First-principles data

HSE03 gives a neutral Au-on-Ru antisite in La5Ru2Au [Fmmm] (32-atom cell) an average DOS within approximately ±0.4 eV of the Fermi level of 0.853 states/eV per atom.
r²SCAN+rVV10 gives a neutral vacant magnesium site (Vac_Mg) (site 5 of 5) in Mg12InSn3 intermetallic [No. 123] (32-atom cell) (remark: doubtful) an average DOS within approximately ±0.4 eV of the Fermi level of 0.335 states/eV per atom.
r2SCAN predicts that Au4AgCu2Sn5 intermetallic [No. 156] has an average DOS within approximately ±0.4 eV of the Fermi level of 0.365 states/eV per atom.
PBEsol predicts that Nb substituting for Ta in TaTcIrAl [F-43m] (25% Nb) has an average DOS within approximately ±0.4 eV of the Fermi level of 0.109 states/eV per atom.
N12 gives a neutral vacant indium site (Vac_In) in Zr2In intermetallic [No. 194] (36-atom cell) an average DOS within approximately ±0.4 eV of the Fermi level of 1.165 states/eV per atom.
LDA predicts that a mercury substitutional on silver (Hg_Ag) in silver sulfide AgS2 [No. 69] (1 in 10) has an average DOS within approximately ±0.4 eV of the Fermi level of 0.206 states/eV per atom.
PBEsol predicts that Hf3Co8Cu intermetallic [No. 160] has an average DOS within approximately ±0.4 eV of the Fermi level of 1.254 states/eV per atom, a spin polarization around the Fermi energy of -34.53 % and a largest atomic spin magnetic moment of 0.916 μ_B.
LDA gives a mercury substitutional on silver (Hg_Ag) (site 1 of 2) in silver fluoride Ag3F8 [No. 14] (8.33% Hg) an average DOS within approximately ±0.4 eV of the Fermi level of 0.299 states/eV per atom.
vdW-DF predicts that a neutral vacant nitrogen site (Vac_N) in scandium hafnium nitride ScHfN2 [No. 194] (32-atom cell) has an average DOS within approximately ±0.4 eV of the Fermi level of 0.295 states/eV per atom.
HLE17 predicts that Mg7Ga4 intermetallic [No. 187] has an average DOS within approximately ±0.4 eV of the Fermi level of 0.313 states/eV per atom.
r²SCAN+SOC gives a neutral vacant phosphorus site (Vac_P) (5-fold site) in strontium scandium palladium phosphide Sr2ScPd7P3 [No. 119] (26-atom cell) an average DOS within approximately ±0.4 eV of the Fermi level of 0.407 states/eV per atom.
HSE06 gives a molybdenum substitutional on tungsten (Mo_W) (next to 8 W) in TaW3 intermetallic [No. 123] (1 in 24) an average DOS within approximately ±0.4 eV of the Fermi level of 0.331 states/eV per atom.